Computed values

When FeCuSeTe (space group R3m) is calculated with GGA-PBEsol, the DOS near E_F (about ±0.2 eV) is 0.748 states/eV per atom, the mean magnitude of the group velocity on the Fermi surface is 3.513 10⁵ m/s, the spin polarisation in the vicinity of the Fermi level is -27.21 % and the largest atomic spin magnetic moment is 2.544 μ_B.